First-principles data

compound; space group; case; method; remark; result
In₃GaAs₄; Pmm2, orthorhombic; Pb substituting for In (site 2 of 2), 1 of 12 replaced; DFT (PBEsol); -; calculated energy gap between occupied and unoccupied states 0.000 eV
EuGa4; I4/mmm; (100) surface, 6.5 Å film; DFT (PBEsol); -; surface formation energy 0.86 J m-2
PbCl₂ (lead chloride); -; film, in (001) orientation,, thickness ~9 Å, F replacing the outermost Cl atoms; r2SCAN+rVV10; -; conduction band minimum below the vacuum level 2.35 eV
Mg₂ScAu₄Al; R3̄m, rhombohedral; neutral vacancy on the Al sublattice, 32-atom cell, chemical potentials of the pure elements; HSE06 hybrid DFT; doubtful: it includes the strain energy of another functional's geometry; defect formation energy 1.43 eV
In₆AlAs₆Sb; R3m, rhombohedral; -; r2SCAN meta-GGA; -; "lattice parameter a 4.319 Å; unit-cell parameter c 74.37 Å"
Ag₄Cu; -; film, in (001) orientation,, film thickness ~9 Å, {111}-oriented with respect to the parent cubic axes; WC; -; electron work function 4.63 eV
Nb7ReRh8; C2/m; far pair; HSE06 hybrid DFT; doubtful: it includes the strain energy of another functional's geometry; pair interaction energy E_int (negative values indicate attraction) 0.555 eV
AgCu7; P2/m; Cd substituting for Cu (site 5 of 5), 1 in 28; BEEF-vdW; doubtful: it includes the strain energy of another functional's geometry; energy of substitution 0.24 eV